Simulation summary

Formula, Space group, Method, Incompressibility [GPa]
MgCdTe2, P-4m2, DFT (LDA), 42
Fe7Pt2Pd5, P4/mmm, PET-OMat-S (machine-learned potential), 152